Simulation summary

MoCrN2 (#164), P-3m1 ordered phase, 12% dissimilar pairs by DFT (PBEsol) (remark: doubtful: it includes the strain energy of another functional's geometry) => E − E(P3m1 order, 12% unlike pairs) 1.016 meV per atom